Calculated properties

Task: estimate the binary-encounter-Bethe (BEB) theory on Hartree-Fock orbitals with an ωB97M-V threshold result for gaseous RuFCl (name: chlorofluororuthenium) (remark: not checked against measurements).
Answer: σ_ion (total, electron impact, 12 eV) 0.0610 Å²